Computed values

4H-SiC (P63mc), Be on C's site, on the quasi-cubic site of C, net spin 2 μB at charge +2 and 3 μB at charge +1, in a metastable form at charge +2 by r2SCAN + one-dimensional multiphonon theory with HSE06 coupling (remark: it has rearranged away from the named sites; one charge is never the lowest (negative U); one vibration describes it poorly; the carrier moves to other atoms on the way, and a lower barrier may exist; the carrier changes its orbital on the way; other routes probably dominate; such values missed their lab check badly, and real capture can be far faster) -> direct non-radiative multiphonon capture cross-section for electrons at 300 K, defect initially in charge state +2 4.7e-21 cm²
monoclinic HfO$_2$ (No. 14), arsenic replacing oxygen (As$_\text{O}$), on O bonded to 4 Hf at 2.20 Å on average, magnetization 0 μB per cell at charge +3 and 1 μB per cell at charge +2, not the lowest-energy form at charge +2 by r2SCAN + one-dimensional multiphonon theory with HSE06 coupling (remark: it has rearranged away from the named sites; one charge is never the lowest (negative U); the host also self-traps holes; the repulsion is overstated; such values missed their lab check badly, and real capture can be far faster) -> direct multiphonon hole capture cross-section at 300 K, charge state +2 4e-24 cm²
diamond cubic Si (No. 227), iridium interstitial (Ir$_\text{i}$), net spin moment: 1 μB for charge 0, 0 μB for charge -1 by DD-r2SCAN + one-dimensional multiphonon theory with HSE06 coupling (remark: such values missed their lab check badly, and real capture can be far faster) -> direct non-radiative multiphonon capture cross-section for electrons at 300 K, defect initially in charge state 0 1.4e-19 cm²
β-Si$_3$N$_4$ (No. 176), iridium interstitial (Ir$_\text{i}$), total spin moment of 1 μB in the -2 charge state and 0 μB in the -3 charge state, with a metastable structure in the -3 charge state by r2SCAN + one-dimensional multiphonon theory with HSE06 coupling (remark: one charge is never the lowest (negative U); the repulsion is overstated; such values missed their lab check badly, and real capture can be far faster) -> direct non-radiative multiphonon capture cross-section for electrons at 300 K, defect initially in charge state -2 2.9e-22 cm²